formula; case; theory; remark; (+1/0) charge transition level above the VBM of 4H-SiC [eV]
a Si dangling bond (backed by three C) with N in place of the Si near the interface of SiO2 on 4H-SiC(11-20); 0.8 Å into the 4H-SiC from interface 2; HISS; "one site in one model; the same calculation in HSE06 missed its lab check"; 1.22